Simulation summary

- Ti2Cu3 (space group I4/mmm), -1% biaxial strain in the (001) plane: DFT-PBEsol near-Fermi-level density of states (DOS, window half-width ≈ 0.2 eV) 0.905 states/eV per atom, DOS spin polarization near E_F -2.98 %, max. atomic spin moment m_s 0.267 Bohr magnetons, strain energy 0.936 meV per atom, average in-plane stress (tensile positive) -1.300 GPa
- orthorhombic Ag2In2GaSn3 (space group C222, #21): DFT-r2SCAN (remark: doubtful) near-Fermi-level density of states (DOS, window half-width ≈ 0.2 eV) 0.323 states/eV per atom
- MoPt3 (space group Pm-3m): PBEsol+SOC near-Fermi-level density of states (DOS, window half-width ≈ 0.2 eV) 1.187 states/eV per atom, max. atomic spin moment m_s 1.107 Bohr magnetons, maximum absolute site-resolved orbital moment m_orb 0.031 Bohr magnetons
- cubic La6In2N (space group Fm-3m, #225): vdW-DF-cx near-Fermi-level density of states (DOS, window half-width ≈ 0.2 eV) 0.906 states/eV per atom